Calculated properties

| Crystal | Case | Theory | Remark | Result |
|---|---|---|---|---|
| stack of Al-doped HfO2/SiO2 on Si(001) | interface 3, the second interface of SiO2 with HfO2 | r2SCAN | one small model of the interface; the same calculation in HSE06 missed its lab check | VBM of a-SiO$_{2}$ referenced to the VBM of a-HfO$_{2}$ -0.41 eV; conduction band edge offset between amorphous SiO$_{2}$ and amorphous HfO$_{2}$ (positive when the SiO$_{2}$ edge is lower) -1.51 eV |
| Ge(110) substrate with a GeO$_{2}$ overlayer | interface number 2 | TASK | one small model of the interface; the same calculation in HSE06 missed its lab check | height of the Ge valence band maximum above that of amorphous GeO$_{2}$ 2.99 eV; height of the amorphous GeO$_{2}$ conduction band edge above that of Ge 1.51 eV |
| stack of nitrided SiO2 on Si(001) | interface number 2 | HSE06 | one small model of the interface; this method missed its lab check | height of the Si valence band maximum above that of amorphous SiO$_{2}$ 3.77 eV; height of the amorphous SiO$_{2}$ conduction band edge above that of Si 2.58 eV |
| stack of nitrided SiO2 on 4H-SiC(11-20) | interface number 2 | TASK | one small model of the interface; the same calculation in HSE06 missed its lab check | valence band offset (VBM of 4H-SiC less that of amorphous SiO2) 2.42 eV; conduction band offset (CBM of amorphous SiO2 less that of 4H-SiC) 3.12 eV |